| crystal | space group | case | functional | remark | result |
|---|---|---|---|---|---|
| TiCoAs | Pnma | dilute Cu solute | DFT (r2SCAN) | it replaces Co | solution energy at the solubility limit 0.70 eV; volume change of the host lattice 3.0 Å³ per solute atom |
| trigonal AgScP2Se6 (0001) | P-31c | top layer 3 Se, then P, from the bulk band edges | r2SCAN+rVV10 | - | CBM depth below vacuum 4.12 eV |
| cubic Ga8BiAs7 (100) | F-43m | top layer half a plane of Ga, then 4 As, 4 Ga and BiAs3, from the bulk band edges | DFT (r2SCAN) | - | IP 4.58 eV |
| rhombohedral CdIn4As4Se (01-120) | R3m | top layer CdIn4As4Se, then CdIn4As4Se, from the bulk band edges | r2SCAN+rVV10 | - | IP 5.06 eV |
| orthorhombic Y3SbO7 (001) | Cmcm | top layer Y2O3, then 2 O, from the bulk band edges | DFT (r2SCAN) | - | IP 4.77 eV |
| Y2S3 | Pnma | F on S's site, site 4c at 0.27 0.25 0.19 | r2SCAN with HSE06 band edges | - | transition level ε(1+/0) measured from the VBM 1.43 eV; transition level ε(1+/0) measured down from the CBM 0.02 eV |
| Bi6Ti3TeO18 | P1 | Sn on Bi's site, site 1a at 0 0 0, in the growth that favours it most | r2SCAN with HSE06 band edges | - | energy of formation for net charge +1 with the electron chemical potential at the VBM -0.02 eV; energy of formation for net charge 0 with the electron chemical potential at the VBM 2.29 eV; energy of formation for net charge -1 with the electron chemical potential at the VBM 4.21 eV |
| rhombohedral PbSnTe2 (01-18) | R3m | top layer Te, then Sn, from the bulk band edges | r2SCAN+rVV10 | - | CBM depth below vacuum 4.22 eV |
| kesterite AgCuZnSnSe4 | - | N_Se, defect formation energy minimized over growth conditions | r2SCAN+rVV10 with HSE06 band edges | - | energy of formation for net charge 0 with the electron chemical potential at the VBM 3.57 eV; energy of formation for net charge -1 with the electron chemical potential at the VBM 3.60 eV |
| hexagonal Y10RhAl3 (10-10) | P6_3/mmc | top layer half a plane of Y, then Y | DFT (r2SCAN) | - | surface formation energy 1.12 J m⁻² |
| orthorhombic CsNaTiO3 | Cmcm | V_Cs, defect formation energy minimized over growth conditions | r2SCAN with HSE06 band edges | further charges may be stable | formation energy (EF = Eg/2) 0.36 eV |
| β-SbO2 (111) | C2/c | top layer O, then O, O and SbO, from the bulk band edges | hybrid DFT (HSE06) | - | IP 7.78 eV |